Simulation summary

We ran DFT-r2SCAN on F at the S position (F_S) (site 1 of 2) in orthorhombic BaSr₂S₃ in Immm (1 of 15 replaced) and found that its computed largest energy gap near the Fermi level is 2.790 eV and its computed energy gap between occupied and unoccupied states is 0.000 eV.

When Ba2CaAlGaP4 in Cm is calculated with TPSS, the computed energy band gap is 0.42 eV.